DFT results

1. Nb2N (space group P-31m), Li solute, rich limits from the elemental reference phases or the onset of spontaneous vacancy formation, neglecting secondary compound phases: optB86b-vdW on r²SCAN geometries (remark: the same calculation in r2SCAN missed its lab check) equilibrium Ea for Nb-vacancy-assisted diffusion from the ground-state site, Nb-rich 5.82 eV, N-rich equilibrium activation enthalpy of diffusion via V_Nb, with its most stable site as the zero of energy 4.24 eV
2. NbN (space group P-6m2), Sb solute, rich limits from the elemental reference phases or the onset of spontaneous vacancy formation, neglecting secondary compound phases: PBEsol on r²SCAN geometries (remark: the same calculation in r2SCAN missed its lab check) equilibrium Ea for Nb-vacancy-assisted diffusion from the ground-state site, Nb-rich 6.47 eV, N-rich equilibrium activation enthalpy of diffusion via V_Nb, with its most stable site as the zero of energy 3.80 eV
3. Nb4N3 (space group I4/mmm), Re solute, rich limits from the elemental reference phases or the onset of spontaneous vacancy formation, neglecting secondary compound phases: PBEsol on r²SCAN geometries (remark: the same calculation in r2SCAN missed its lab check) equilibrium Ea for Nb-vacancy-assisted diffusion from the ground-state site, Nb-rich 5.67 eV, N-rich equilibrium activation enthalpy of diffusion via V_Nb, with its most stable site as the zero of energy 3.63 eV